DFT results

Compound, System, Functional, Remark, B–O distance for the scissile bond (attacked to departing atom) [Å], Distance between the attacked B and the S of the molecule [Å], Internuclear distance r from the transferred H to the S of the attacking molecule [Å], O(leaving)–H(transferred) distance [Å]
BPSG dielectric containing three boron and two phosphorus atoms per 14 silicon atoms (represented by Si₂₈B₆P₄O₇₅), "reaction B-O + H2S → B-SH + H-O of one molecule with one B-O bond, 1.37 Å B–O bond, the one site taken for a low TS, attacked B neighbours 3 O, leaving O neighbours 1 B and 1 Si, 127° to the bond, FS", r2SCAN+rVV10, the glass is a bond-switching model, 2.41, 1.82, 3.40, 0.97